Within PBEsol on r2SCAN+rVV10 geometries, a shorted capacitor of polar (Pca21) ZrO2 (001) between W(110) electrodes (8 cation planes thick, bcc W strained to fit the film, abrupt single-domain model, polarization counted from cubic fluorite, with 1 O added for each outermost cation at its top interface, at the top electrode) (remark: the same calculation in r2SCAN+rVV10 missed its lab check; includes any change in the interface's bonding) is found to have a change in electron Schottky barrier height on polarization reversal (P away from minus toward the electrode) of 0.52 eV. Within HSE06 on r2SCAN+rVV10 geometries, polar o-HfO2 co-doped on the cation sublattice with Al (6.25%) and Ta (6.25%) (epitaxially strained to the (001) plane of the polar phase at -2% biaxial strain, in its own lowest-energy orientation, single Hf28Al2Ta2O64 SQS) (remark: not checked against measurements) is found to have a highest occupied level relative to that of the polar Pca2_1 film, aligned at the anions of -0.05 eV and a conduction band minimum relative to that of the polar Pca21 film (aligned at the anions) of -0.02 eV. Within HSE06-D3(BJ)//r2SCAN+rVV10, the reaction Si-H* + Ta(NMe2)5 → Si-Ta(NMe2)4* + HNMe2 (ligand exchange on a hydrogen-ended surface) on H-terminated Si(111) (one H per surface Si atom) (1.15 nm² supercell) (remark: its k-points omit Γ, so the gap may be too wide) is found to have a calculated HOMO–LUMO gap of the thin slab before reaction (including surface states) of 1.85 eV, a highest occupied level of the slab relative to the vacuum level before the reaction of -5.28 eV, a vacuum-referenced LUMO level of the slab prior to the reaction of -3.43 eV, a calculated E_gap (thin slab, incl. surface states, after reaction, any gas product removed) of 1.83 eV, an E_HOMO − E_vac of the slab after the reaction step with any gaseous product removed of -3.66 eV and a lowest unoccupied energy level of the product slab with respect to vacuum, without any gaseous by-product of -1.83 eV. The band of the Si-O stretch of OH bonded to Si (mixed with the bend of OH bonded to Si; motion of the slab's own bonds; the lower in wavenumber of 2 such; 3 modes per cell) at the reacting site before the step O-H* + Hf(MeCp)2Me(OMe) → O-Hf(MeCp)2Me* + MeOH on Q³ α-cristobalite SiO2(101) surface (4.9 SiOH nm⁻²) (cell area 1.6 nm²) was studied in rev-vdW-DF2 (remark: such values missed their lab check in r2SCAN+rVV10), where its harmonic vibrational frequency (intensity-weighted average) equals 883 cm⁻¹.